Computed values

lanthanum hafnium oxynitride (I212121, no. 24); r²SCAN; second-order elastic constant C44 89.9 GPa; second-order elastic constant C55 96.6 GPa; second-order elastic constant C66 86.6 GPa
LaO3Pt (Pbcm, no. 57); r²SCAN; second-order elastic constant C44 47.3 GPa; second-order elastic constant C55 44.0 GPa; second-order elastic constant C66 36.5 GPa
GdSn2 (Cmcm, no. 63); r²SCAN; second-order elastic constant C11 107 GPa; second-order elastic constant C12 39.6 GPa; second-order elastic constant C13 55.6 GPa; second-order elastic constant C22 79.8 GPa; second-order elastic constant C23 31.8 GPa; second-order elastic constant C33 122 GPa
AgBaCr2O8 (P-1, no. 2); r²SCAN; second-order elastic constant C44 29.4 GPa; second-order elastic constant C55 19.8 GPa; second-order elastic constant C66 31.0 GPa; second-order elastic constant C14 6.3 GPa; second-order elastic constant C15 1.3 GPa; second-order elastic constant C16 5.5 GPa
C10H8Br2HgN2S2 (C2/c, no. 15); r2SCAN+rVV10; second-order elastic constant C11 26.0 GPa; second-order elastic constant C12 4.1 GPa; second-order elastic constant C13 4.0 GPa; second-order elastic constant C22 14.3 GPa; second-order elastic constant C23 12.0 GPa; second-order elastic constant C33 20.6 GPa
N5O2Zr5 (Cm, no. 8); r²SCAN; second-order elastic constant C46 -2.5 GPa
CaMg2Au2Ga2 (R-3m); r²SCAN; second-order elastic constant C11 153 GPa; second-order elastic constant C12 57.1 GPa; second-order elastic constant C13 38.7 GPa; second-order elastic constant C33 66.9 GPa; second-order elastic constant C44 29.9 GPa; second-order elastic constant C14 -4.5 GPa
YBi2NiO6 (R3); r2SCAN+U; second-order elastic constant C11 194 GPa; second-order elastic constant C12 130 GPa; second-order elastic constant C13 86.5 GPa; second-order elastic constant C33 141 GPa; second-order elastic constant C44 49.8 GPa; second-order elastic constant C14 -3.6 GPa
B2CPt2Sr (I4/mmm, no. 139); r²SCAN; second-order elastic constant C11 248 GPa; second-order elastic constant C12 160 GPa; second-order elastic constant C13 122 GPa; second-order elastic constant C33 309 GPa; second-order elastic constant C44 69.0 GPa; second-order elastic constant C66 138 GPa
Ni5V (C2/m, no. 12); r²SCAN; second-order elastic constant C11 359 GPa; second-order elastic constant C12 195 GPa; second-order elastic constant C13 139 GPa; second-order elastic constant C22 312 GPa; second-order elastic constant C23 203 GPa; second-order elastic constant C33 356 GPa
MgMo2Si2 (P4/mbm, no. 127); r²SCAN; second-order elastic constant C11 325 GPa; second-order elastic constant C12 105 GPa; second-order elastic constant C13 110 GPa; second-order elastic constant C33 372 GPa; second-order elastic constant C44 125 GPa; second-order elastic constant C66 134 GPa
C6H6CuN8O4 (P21/c); r2SCAN+rVV10; second-order elastic constant C44 17.6 GPa; second-order elastic constant C55 10.4 GPa; second-order elastic constant C66 19.7 GPa; second-order elastic constant C15 5.7 GPa; second-order elastic constant C25 1.8 GPa; second-order elastic constant C35 6.0 GPa
B2CuO16S4 (P-1, no. 2); r²SCAN; second-order elastic constant C45 -0.8 GPa; second-order elastic constant C46 8.1 GPa; second-order elastic constant C56 -2.2 GPa
AgF5Pt (C2/c, no. 15); r²SCAN; second-order elastic constant C11 66.9 GPa; second-order elastic constant C12 21.3 GPa; second-order elastic constant C13 46.3 GPa; second-order elastic constant C22 40.7 GPa; second-order elastic constant C23 23.9 GPa; second-order elastic constant C33 75.8 GPa
Ba2Ag3Ga (Imm2); r²SCAN; second-order elastic constant C11 64.2 GPa; second-order elastic constant C12 22.5 GPa; second-order elastic constant C13 40.4 GPa; second-order elastic constant C22 42.4 GPa; second-order elastic constant C23 26.1 GPa; second-order elastic constant C33 63.3 GPa
FeMgO6Sn2 (P1, no. 1); r2SCAN+U; second-order elastic constant C11 302 GPa; second-order elastic constant C12 146 GPa; second-order elastic constant C13 102 GPa; second-order elastic constant C22 288 GPa; second-order elastic constant C23 92.7 GPa; second-order elastic constant C33 223 GPa
BaS4SiSr (P21/m, no. 11); r2SCAN+rVV10; second-order elastic constant C44 23.1 GPa; second-order elastic constant C55 28.1 GPa; second-order elastic constant C66 9.8 GPa; second-order elastic constant C15 -20.9 GPa; second-order elastic constant C25 0.8 GPa; second-order elastic constant C35 6.3 GPa
Al2CePt (Cmcm, no. 63); r²SCAN; second-order elastic constant C44 41.5 GPa; second-order elastic constant C55 77.5 GPa; second-order elastic constant C66 31.8 GPa
brownmillerite C2A; r²SCAN; second-order elastic constant C44 73.5 GPa; second-order elastic constant C55 97.3 GPa; second-order elastic constant C66 108 GPa
ClLaTe (Pnma, no. 62); r2SCAN+rVV10; second-order elastic constant C11 99.3 GPa; second-order elastic constant C12 49.9 GPa; second-order elastic constant C13 39.6 GPa; second-order elastic constant C22 96.6 GPa; second-order elastic constant C23 45.3 GPa; second-order elastic constant C33 93.7 GPa
Ca2Ge4Pt3Zr (P-4m2, no. 115); r²SCAN; second-order elastic constant C11 145 GPa; second-order elastic constant C12 80.0 GPa; second-order elastic constant C13 97.1 GPa; second-order elastic constant C33 166 GPa; second-order elastic constant C44 36.5 GPa; second-order elastic constant C66 32.5 GPa
MnAlCr2Se6 (R3); r²SCAN; second-order elastic constant C11 124 GPa; second-order elastic constant C12 59.9 GPa; second-order elastic constant C13 55.4 GPa; second-order elastic constant C33 121 GPa; second-order elastic constant C44 31.3 GPa; second-order elastic constant C14 -5.4 GPa
Cu3Ho3Sb4 (I-43d, no. 220); r²SCAN; second-order elastic constant C11 161 GPa; second-order elastic constant C12 46.9 GPa; second-order elastic constant C44 55.6 GPa
Nb3Ru3Pd2 (Pmmm); r²SCAN; second-order elastic constant C11 373 GPa; second-order elastic constant C12 192 GPa; second-order elastic constant C13 177 GPa; second-order elastic constant C22 334 GPa; second-order elastic constant C23 195 GPa; second-order elastic constant C33 317 GPa